[r2SCAN] InYRaO4 (space group Pca21, #29), (001) surface (remark: may be polar): γ_surf = 1.19 J/m²
[r2SCAN] skutterudite Ir2Sn3S3, (0001) surface: γ_surf = 1.07 J/m²